DFT results

## Pb4AtBr7 (P3m1, No. 156)
r2SCAN shifted to the HSE06 gap+SOC results
ordinary refractive index at 589 nm: 2.74
RI at 589 nm (along c): 2.49

## SrTeO3·H2O (P21/c)
r2SCAN+rVV10 shifted to the HSE06 gap results
refractive index for 589 nm light polarised parallel to the a-axis: 1.76
refractive index n along [010] at λ = 589 nm: 1.82
index of refraction at 589 nm for light polarized perpendicular to the ab-plane: 1.88

## UPb2Rb3S6 (C2/m, No. 12)
r2SCAN+rVV10 shifted to the HSE06 gap results
index of refraction at 589 nm for light polarized perpendicular to the ab-plane: 2.35
refractive index n along [010] at λ = 589 nm: 2.66
refractive index for 589 nm light polarised parallel to the a-axis: 2.67

## NaK2As (P6_3/mmc, No. 194)
r2SCAN+rVV10 shifted to the HSE06 gap results
ordinary refractive index at 589 nm: 3.05
RI at 589 nm (along c): 3.17

## Np2H2I3Cl (P3m1, No. 156)
r2SCAN+rVV10 shifted to the HSE06 gap results
ordinary refractive index at 589 nm: 2.38
RI at 589 nm (along c): 2.28

## vanadium tetrafluoride (C2/c, No. 15)
r2SCAN+U+rVV10 shifted to the HSE06 gap results
589 nm refractive index for polarization 41° off the c-axis: 1.60
refractive index n along [010] at λ = 589 nm: 1.65
refractive index at 589 nm in a direction 40° from the a axis: 1.77

## NpAgSr2O6 (C2/m, No. 12)
r2SCAN shifted to the HSE06 gap results
589 nm index of refraction with vibration direction approximately normal to (100): 2.15
refractive index n along [010] at λ = 589 nm: 2.57
589 nm refractive index for polarization 3° off the c-axis: 2.65

## MnNiNa2O4 (P2/m, No. 10)
r2SCAN+U shifted to the HSE06 gap results
589 nm refractive index for polarization 32° off the c-axis: 2.06
refractive index n along [010] at λ = 589 nm: 2.33
refractive index at 589 nm in a direction 14° from the a axis: 2.43